First-principles data

Hf4InC2As (P-6m2) / r2SCAN / electronic DOS in a window of about ±0.2 eV centered on the Fermi energy 0.368 states/eV per atom
IrCuMo4WTa (#25), +3% biaxial strain in the (010) plane, other dimensions held / r2SCAN (remark: doubtful: the average over energy may be far from the value at the Fermi level itself, and can even change the other way) / electronic DOS in a window of about ±0.2 eV centered on the Fermi energy 1.103 states/eV per atom
Ta4SnC2Se (P-6m2), +1.5% uniaxial strain along [1-100] / PBEsol / electronic DOS in a window of about ±0.2 eV centered on the Fermi energy 0.376 states/eV per atom / tension-positive uniaxial stress 3.013 GPa
HNiO2 (#31) / HSE06 / electronic DOS in a window of about ±0.2 eV centered on the Fermi energy 0.111 states/eV per atom
GaAgMgBa (#160), +1.2% uniaxial strain along [0001] / r2SCAN / electronic DOS in a window of about ±0.2 eV centered on the Fermi energy 0.603 states/eV per atom / mean magnitude of the group velocity on the Fermi surface 3.705 10⁵ m/s / tension-positive uniaxial stress 0.646 GPa
Fe3CoN4 (P-43m) / rSCAN / electronic DOS in a window of about ±0.2 eV centered on the Fermi energy 0.434 states/eV per atom
MoCr4Ta5 (#123) / HSE06 / electronic DOS in a window of about ±0.2 eV centered on the Fermi energy 0.772 states/eV per atom
Ir3ZrY2 (#123), +1% biaxial strain in the (001) plane / BLYP (remark: doubtful) / electronic DOS in a window of about ±0.2 eV centered on the Fermi energy 0.564 states/eV per atom
AlRu7 (#225), +2.25% shear strain between [110] and [001] / N12 (remark: doubtful) / electronic DOS in a window of about ±0.2 eV centered on the Fermi energy 1.193 states/eV per atom / energy relative to the unstrained structure 3.702 meV/atom
Cu6CAs2 (#162), at 10 GPa / r2SCAN / electronic DOS in a window of about ±0.2 eV centered on the Fermi energy 0.143 states/eV per atom
PtCo4Fe (#191) / r2SCAN / electronic DOS in a window of about ±0.2 eV centered on the Fermi energy 0.720 states/eV per atom / spin polarization ratio near the Fermi energy -64.52 % / highest spin moment of any atom 3.068 Bohr magnetons / mL (most magnetic element) 0.054 Bohr magnetons
Zn2RuTi3 (#123), +3% uniaxial strain along [001], other dimensions held / WC / electronic DOS in a window of about ±0.2 eV centered on the Fermi energy 0.507 states/eV per atom